First-principles data

When monoclinic PtPd2Zn6 (C2/m, No. 12) (-1.5% (001) biaxial strain) is calculated with HISS, the computed energy band gap is 0.00 eV.
We ran DFT-LDA on HfZr2STe5 (Cm) (+1% biaxial strain in the (001) plane, other dimensions held) and found that its DOS near EF (about ±0.2 eV) is 0.236 states/eV per atom.